Simulation summary

CsRbPb2I6 (space group P4/mmm) was studied in PET-OMAD-S (machine-learned potential), where its lowest zone-centre optic mode frequency (negative when imaginary) equals -30.55 cm^-1.

Within revPBE, NbWGe2Si2 (space group #8) (under biaxial strain of +1% in the (001) plane) is found to have a theoretical energy band gap of 0.0 eV.

diamond (C) (under biaxial strain of +3% in the (110) plane) was studied in GGA-PBE, where its density equals 3.315 g/cc, its mean nearest-neighbor separation equals 1.558 Å, its min. C–1NN distance equals 1.558 Å, its distance from carbon to the furthest atom in its first coordination sphere equals 1.592 Å and its lattice strain perpendicular to the (110) planes equals -0.322 %. Experimentally, unstrained C (diamond, Fd-3m) has a density of 3.52 g/cm³ (CVD).

Within GGA-PBE, Na2ZnNbO4 (space group P-6m2) is found to have an average volume per atom of 14 Å^3/atom.